Simulation summary

crystal  symmetry  case  method  remark  result
BaWNiAs2  I-4m2  -  PBEsol+DMFT  -  largest lasting moment of a d shell in the paramagnet 0.046 μB; largest instantaneous moment of a d shell 0.983 μB; mass enhancement of the quasiparticles 1.053
W2RuAg  P4/mmm  -  PBEsol+DMFT  -  largest lasting moment of a d shell in the paramagnet 0.111 μB; largest instantaneous moment of a d shell 1.527 μB; mass enhancement of the quasiparticles 1.081
Cr2Fe4CoRu  P-4m2  1 + 1 superlattice  PBEsol+DMFT  -  largest lasting moment of a d shell in the paramagnet 0.745 μB; largest instantaneous moment of a d shell 2.053 μB; mass enhancement of the quasiparticles 1.758
inverse perovskite Ti3InN  -  -  PBEsol+DMFT  -  largest lasting moment of a d shell in the paramagnet 0.263 μB; largest instantaneous moment of a d shell 1.623 μB; mass enhancement of the quasiparticles 1.336
VRh  P4/mmm  -  PBEsol+DMFT  -  largest lasting moment of a d shell in the paramagnet 0.352 μB; largest instantaneous moment of a d shell 1.910 μB; mass enhancement of the quasiparticles 1.347
CrGeO2  R-3m  -  PBEsol+DMFT  -  largest lasting moment of a d shell in the paramagnet 2.909 μB; largest instantaneous moment of a d shell 3.055 μB
isoferroplatinum (FePt3)  -  -  PBEsol+DMFT  not the ground state  largest lasting moment of a d shell in the paramagnet 2.892 μB; largest instantaneous moment of a d shell 3.037 μB
Sc6Ru4FeCo  P4/mmm  (1+1) SL  PBEsol+DMFT  -  largest lasting moment of a d shell in the paramagnet 1.125 μB; largest instantaneous moment of a d shell 1.952 μB; mass enhancement of the quasiparticles 1.693